Compound; Symmetry; Case; Method; DOS within ~0.2 eV of E_F [states/eV per atom]; Total energy per atom referenced to zero strain [meV atom⁻¹]; Uniaxial stress (tension positive) [GPa]
ZrTi3N4; C2/m; +1.5% uniaxial strain along [001]; DFT (PBE); 0.420; 2.490; 5.247